Calculated properties

PBEsol ΔSCF on r2SCAN+rVV10 geometries gives a surface Co atom (bonded to 9 Co, and to C of the adsorbate; 0.1 Å above the adsorbate-free surface's top heavy atom; one of 5 alike) beside the adsorbed product of the step ZnEt* → Zn* + Et* (earlier: ZnEt2 dissociates at its bond to Et) on bare Co(0001) (coverage 1.19 per nm²) (remark: its lab check passed, but had no case like this; its calibration, in a metal, may not carry over; the product may have lower forms; about the mean of a spin-split line) a Co 2p3/2 BE (vs. EF, one-point calibration to experiment) of 778.19 eV.